{"formula": "Y2C2IBr", "case": "neutral Br-on-I antisite in a sheet, 24-atom cell", "xc": "PBEsol", "density of states within about 0.4 eV of the Fermi level [states/eV per atom]": 0.270}